First-principles data

| Formula | Symmetry | Case | Functional | Remark | Result | experimental value |
|---|---|---|---|---|---|---|
| Fe2Ga | Pnma, #62 | (0 1 3) face | r2SCAN | - | vacuum work function 4.66 eV | - |
| Y3Sb5O12 | I-43m, #217 | - | HSE06 | - | calculated lowest direct bandgap 4.26 eV | - |
| K2WO3 | Immm | - | r2SCAN+rVV10 | - | magnetic moment per atom 0.00 μB per atom | - |
| NaZr2BTe2 | P-3m1, #164 | - | r2SCAN+rVV10 | - | enthalpy of formation -0.94 eV atom⁻¹ | - |
| CsK2Mg3F9 | Cmcm, #63 | - | HSE06 | - | calculated Eg 8.50 eV | - |
| CeAl4 | Imma, #74 | - | r2SCAN | - | magnetic moment per atom 0.00 μB per atom | - |
| HgCdIn4Se8 | F-43m | neutral In vacancy | r2SCAN+rVV10 | - | M_tot(with vacancy) − M_tot(pristine) 1 μ_B | - |
| Ta30N49 | Cm, #8 | (0 1 0) face, slab: large | r2SCAN | - | adsorption energy E_ads of N at the r2SCAN level -2.41 eV | - |
| ZrCoGa2 | I4mm, #107 | - | r2SCAN | the magnetic order is undecided | maximum on-site magnetic moment 0.46 μ_B; magnetization 0.00 T; abs((N_↑ − N_↓)/(N_↑ + N_↓)) at EF 0.00 %; E(lowest non-FM order) − E(FM) -1 meV per magnetic atom | - |
| K16Mg15AlTe16SCl15 | P1, #1 | spin polarisation off | r2SCAN+rVV10 | - | enthalpy of formation -1.61 eV atom⁻¹ | - |
| Sr4CuSbTe3 | P6_3/mmc, #194 | - | an optimally tuned hybrid (PBE-based, with a spin-orbit correction) | - | calculated direct–fundamental bandgap difference (optimally tuned hybrid functional) 0.87 eV | - |
| PbTi2O6 | Pbcn, #60 | - | r2SCAN+rVV10 | - | ρ 6.60 g/cm3; E_hull (compound itself excluded from the hull) 5 meV atom⁻¹; E_coh 5.93 eV atom⁻¹ | - |
| CuVO4 | Imma, #74 | - | PBEsol with ACBN0's U's | - | average ACBN0 Hubbard U on the p orbitals of the most electronegative anion 5.4 eV | - |
| NiPd2Pt2 | I4/mmm, #139 | - | r2SCAN | - | magnetic moment per atom 0.46 μB per atom | - |
| SrSi3O7 | P2_1, #4 | - | HSE06 | - | calculated Eg 6.65 eV | - |
| InGa2Sb3 | Cc | (010) surface | r2SCAN+rVV10 | - | surface formation energy 0.63 J m⁻² | - |
| Nb3WIr2Pt6 | C2, #5 | (0 0 1) face | r2SCAN | - | surface formation energy 2.11 J m⁻² | - |
| Y2MgHfTe6 | P-31m, #162 | - | r2SCAN+rVV10 | - | ρ 6.01 g/cm3; E_hull (compound itself excluded from the hull) 51 meV atom⁻¹; E_coh 4.51 eV atom⁻¹ | - |
| Ti3Mo2Tc2 | I4/mmm, #139 | - | r2SCAN | - | cell volume per atom 15.2 Å3/atom | - |
| NaPd4Si4 | I422, #97 | - | r2SCAN | - | cell volume per atom 17.8 Å3/atom | - |
| Ge12Si5 | Fd-3m, #227 | start: r²SCAN | GW (G₀W₀@r2SCAN) | - | calculated Eg 1.55 eV | - |
| WO3 | P2/c | - | r2SCAN+U | - | bulk modulus K 134 GPa | WO3 (P21/c): bulk modulus 27 GPa |
| Ac6NiI10 | P-1 | - | r2SCAN+rVV10 | - | enthalpy of formation -1.45 eV atom⁻¹ | - |
| Ta2Te3 | C2/m | - | r2SCAN+rVV10 | - | bulk modulus K 43 GPa | - |
| NiAl2O4 | Fd-3m | - | r2SCAN | - | magnetic moment per atom 0.00 μB per atom | - |
| ScGe4Te2 | R-3m, #166 | - | r2SCAN | - | bulk modulus K 51 GPa | - |
| HgCd2Te2Se | Cmc2_1, #36 | - | HSE06 | - | calculated lowest direct bandgap 1.01 eV; calculated fundamental gap including spin–orbit effects 0.78 eV | - |
| AgCuSe | C2/m | (111) surface | r2SCAN | perhaps lowered by a distortion | surface formation energy 0.27 J m⁻² | - |
| YBiO4 | Pbcm, #57 | - | HSE06+D3 | - | enthalpy of formation -2.13 eV atom⁻¹ | - |
| Pd5AuGe | P4/mmm, #123 | - | r2SCAN | - | enthalpy of formation -0.28 eV atom⁻¹ | - |
| Sc3RhS6 | Fdd2, #43 | - | r2SCAN+rVV10 | - | enthalpy of formation -1.76 eV atom⁻¹ | - |
| V15RhB16 | Pmm2 | - | r2SCAN | - | cell volume per atom 9.0 Å3/atom | - |